Simulation summary

- Si (silicon) (Fd3̄m), ordered alloy with As substituting for 1 of 16 Si atoms, electrically neutral F4̄3m cell of Si₁₅As, tensile test along [111], fully relaxed apart from the imposed strain: RPBE (remark: not checked against measurements; earlier instabilities weren't tested) tensile σ_ideal (first true-stress peak) 14.9 GPa, engineering strain corresponding to the ideal tensile strength 17.5 %, change in ideal tensile strength relative to the pure host -18.7 %
- AlN (P63mc), ordered alloy with B on 1 of 6 Al sites, wurtzite structure, neutral Al5BN6 cell of symmetry P31m, in tension along [0001], other stresses relaxed: DFT-r2SCAN (remark: not checked against measurements; earlier instabilities weren't tested; the crystal gives way abruptly) tensile σ_ideal (first true-stress peak) 28.1 GPa, engineering strain corresponding to the ideal tensile strength 8.8 %